{"formula": "hafnium tantalum boride HfTaB₄", "sg": "P6/mmm, #191", "xc": "r2SCAN meta-GGA", "root-mean-square Fermi velocity [10⁵ m/s]": 9.76}
{"formula": "Sc₂AsSe", "sg": "P4/mmm, #123", "xc": "r2SCAN meta-GGA", "root-mean-square Fermi velocity [10⁵ m/s]": 6.64, "plasma frequency along a [eV]": 4.57, "plasma frequency along b [eV]": 4.57, "plasma frequency along c [eV]": 4.75}
{"formula": "tungsten rhenium carbide WRe₃C₂", "sg": "P3m1, #156", "xc": "r2SCAN meta-GGA", "root-mean-square Fermi velocity [10⁵ m/s]": 4.79, "plasma frequency along a [eV]": 4.44, "plasma frequency along b [eV]": 4.44, "plasma frequency along c [eV]": 3.36}
{"formula": "KBaNb₂O₅F", "sg": "P4/mmm, #123", "xc": "r2SCAN meta-GGA", "root-mean-square Fermi velocity [10⁵ m/s]": 6.51, "plasma frequency along a [eV]": 4.76, "plasma frequency along b [eV]": 4.76, "plasma frequency along c [eV]": 0.89}